zinc-blende CoN, -1.5% uniaxial deformation along [110]
functional: DFT-LDA
volume: 9 Å³ per atom

Y<sub>4</sub>RuAg<sub>3</sub> (P4/mmm)
functional: r2SCAN-L
formation energy: -0.3 eV per atom

Ca5B3O9F (Cm), +1.5% uniaxial strain along [010]
functional: DFT (PBEsol)
lowest optical phonon at the zone centre (negative if imaginary): 41.71 cm⁻¹
mean electronic relative permittivity: 2.982
long-wavelength refractive index (mean over directions): 1.727

BaAl<sub>2</sub>GaSi (I4mm)
functional: HSE06 hybrid DFT
formation energy: -0.3 eV per atom